Calculated properties

With GGA-PBE, we obtain for Ir2WTiO8 (space group Pm) an average distance from the Ir site to its 6 nearest neighbors of 2.017 Å.
Calculations on IrMnS4 (space group P21/c) with GGA-PBEsol yield an average distance from the Ir site to its 6 nearest neighbors of 2.351 Å.